| compound | symmetry | theory | remark | result | expt. |
|---|---|---|---|---|---|
| Hf<sub>4</sub>NbC<sub>4</sub> | #87 | r2SCAN | - | density of states at the Fermi level 0.46 per eV per atom | - |
| Y2Ni3AuGe4 | P-4m2 | r2SCAN | - | Y 4d PDOS at E<sub>F</sub> (states/eV/Y atom) 0.50; Ni 3d PDOS at E<sub>F</sub> (states/eV/Ni atom) 0.52; Au 5d PDOS at E<sub>F</sub> (states/eV/Au atom) 0.13; Ge 4s PDOS at E<sub>F</sub> (states/eV/Ge atom) 0.048; Ge 4p PDOS at E<sub>F</sub> (states/eV/Ge atom) 0.27 | - |
| CaInBi | #62 | r2SCAN+rVV10 | - | theoretical band gap with SOC 0.00 eV | - |
| Sr<sub>2</sub>RhAuIn<sub>4</sub> | #38 | r2SCAN | - | formation energy -0.62 eV atom⁻¹ | - |
| AgCu<sub>2</sub>VSe<sub>4</sub> | #111 | r2SCAN | - | B/G ratio 1.99; longitudinal elastic wave velocity (v<sub>l</sub>) 3.23 km s⁻¹; transverse elastic wave velocity v<sub>t</sub> 1.77 km s⁻¹; Debye sound velocity v<sub>D</sub> 1.97 km s⁻¹; θ<sub>D</sub> 204 K; minimum lattice thermal conductivity κ<sub>min</sub> 0.45 W/m-K | - |
| AcCoTcO6 | P312 | HSE06 | - | theoretical band gap 1.85 eV | - |
| RbPd2Se3 | P-3m1 | r2SCAN+rVV10 shifted to the HSE06 gap | - | ordinary refractive index at 589 nm 3.56; index of refraction for c-polarized light (589 nm) 3.26 | - |
| Y<sub>3</sub>Co<sub>2</sub> | #65 | r2SCAN | - | ρ × λ (worst axis) 55.4 ×10⁻¹⁶ Ω m² | - |
| Sc6SnAs2S3 | C2/m | r2SCAN | metallic, and in good metals electrons carry most of the heat | B/G ratio 1.59; longitudinal elastic wave velocity (v<sub>l</sub>) 6.05 km s⁻¹; transverse elastic wave velocity v<sub>t</sub> 3.54 km s⁻¹; Debye sound velocity v<sub>D</sub> 3.92 km s⁻¹; θ<sub>D</sub> 431 K; minimum lattice thermal conductivity κ<sub>min</sub> 0.99 W/m-K | - |
| Pt<sub>5</sub>Ga<sub>2</sub>Al | #55 | r2SCAN | - | Al NQCC (absolute value) 7.69 MHz; highest Al NQR frequency 2.07 MHz | - |
| KNb<sub>3</sub>O<sub>8</sub> | #59 | r2SCAN | - | minimum niobium–oxygen bond distance d<sub>min</sub> 1.75 Å; minimum potassium–oxygen bond distance d<sub>min</sub> 2.66 Å | - |
| Ce<sub>6</sub>TaO<sub>12</sub> | #148 | r2SCAN+U | - | density of states at the Fermi level 0.94 per eV per atom | - |
| La<sub>4</sub>Zn<sub>2</sub>InAl | #166 | r2SCAN | - | bulk elastic modulus 48 GPa | - |
| YTaIr<sub>2</sub>Al | #119 | r2SCAN | - | Y 4d PDOS at E<sub>F</sub> (states/eV/Y atom) 1.17; Ta 5d PDOS at E<sub>F</sub> (states/eV/Ta atom) 1.42; Ir 5d PDOS at E<sub>F</sub> (states/eV/Ir atom) 0.55; Al 3p PDOS at E<sub>F</sub> (states/eV/Al atom) 0.72 | - |
| InGa<sub>3</sub>Sn | #2 | r2SCAN | - | DOS(E<sub>F</sub>) (with SOC) 0.41 per eV per atom | - |
| CuMnIn<sub>4</sub>S<sub>8</sub> | #160 | r2SCAN | - | ω<sub>p</sub> 0.82 eV; Fermi velocity v<sub>F</sub> (rms) 1.53 ×10⁵ m/s; interconnect figure of merit ρλ 138 ×10⁻¹⁶ Ω m²; min. plasma freq. 0.55 eV; Drude plasma energy (maximum over directions) 0.93 eV; figure of merit ρλ along the optimal transport axis 111 ×10⁻¹⁶ Ω m² | - |
| ZnMnFe<sub>4</sub>O<sub>8</sub> | #216 | r2SCAN+U | - | net spin moment 1.07 μB/atom | Mn0.5Zn0.5Fe2O4 (alloy, spinel, Fd-3m): saturation moment per atom 1 μB |
| TiNbFe2 | P4/mmm | r2SCAN | - | net spin moment 0.35 μB/atom | - |
| VMoMn<sub>4</sub> | #5 | r2SCAN | - | elastic tensor component C<sub>46</sub> -1.3 GPa | - |
| Y<sub>4</sub>Ni<sub>3</sub>Pt | #6 | r2SCAN | - | hyperbolic window width 0.00 eV; mean imaginary part of the interband dielectric function from 800 to 2500 nm 38 | - |
| SrZn<sub>2</sub>N<sub>2</sub> | #164 | r2SCAN | - | Sr-site V<sub>zz</sub> -6.56 ×10²¹ V/m²; Sr quadrupolar asymmetry parameter η<sub>Q</sub> 0.00; Sr NQCC (absolute value) 48.4 MHz; highest Sr NQR frequency 8.07 MHz; Zn-site V<sub>zz</sub> 2.47 ×10²¹ V/m²; Zn quadrupolar asymmetry parameter η<sub>Q</sub> 0.00 | - |
| Na<sub>2</sub>MnGe<sub>2</sub>Se<sub>6</sub> | #140 | r2SCAN+rVV10 shifted to the HSE06 gap | - | theoretical absorption onset relative to the band gap 0.16 eV; absorption threshold for vertical transitions at α = 10 μm⁻¹ 2.65 eV; direct contribution to the absorption coefficient at 589 nm 0.00 per μm; η<sub>max</sub> of an ideal 0.5 μm thick solar cell (direct transitions only) 11.9 % | - |
| Zr7Pt3 | P63mc | r2SCAN | - | ρ × λ (worst axis) 33.3 ×10⁻¹⁶ Ω m² | - |
| Ca<sub>5</sub>GaBi<sub>6</sub> | #12 | r2SCAN+rVV10 | - | free-carrier plasma energy without interband screening 4.95 eV; minimum Drude plasma frequency over polarization directions 1.93 eV; energy of the lowest plasmon mode 11.73 eV; localized surface plasmon resonance quality factor −ε<sub>1</sub>/ε<sub>2</sub> at 633 nm 0.25; solar absorptivity of the opaque material 35 %; visible transmittance T<sub>vis</sub> at a film thickness of 10 nm 35 % | - |